Calculated properties

a free-standing (001) film of 6 cation layers cut from monoclinic (P21/c) HfO2, 2×1 cell, bare, doped with 1 Zr for Hf per 53 Å² cell, dopants in the second cation layer | r²SCAN+rVV10 (remark: not checked against measurements) | mean effective coordination number (ECoN) of Zr 6.2 | mean Zr bond distance 2.123 Å | average atoms-in-molecules (AIM) charge on zirconium 2.67 e | mean Δ(bond vector) far from dopants 0.00 Å